Simulation summary

* Ti2N in P42/mnm, W migration by the vacancy mechanism, on Ti's site, paired with a vacancy of Ti: r2SCAN local magnetic moment on W in the most stable configuration 0.0 Bohr magnetons, relaxation volume in the lowest-energy state -4.1 Å3, d_min(W-N) in the lowest-energy configuration 2.09 Å
* Cu in Fm-3m, solute W on the (111) surface, unreconstructed, with the A step (close-packed, with a square microfacet), on the vicinal (557) surface with terraces 12.4 Å wide, one W per 7.6 Å of step, with W as an adatom on the terrace: RPBE on rescaled PBEsol geometries magnetic moment on the W atom 2.7 Bohr magnetons